Computed values

According to HSE06, LiCuAl2Se4 [#82] has a calculated band gap of 2.99 eV.
Experimentally, YNiBC (P4/nmm) has a band gap of 0 eV (a metal, no gap). According to r2SCAN, YNiBC [#129] has a calculated band gap of 0.00 eV.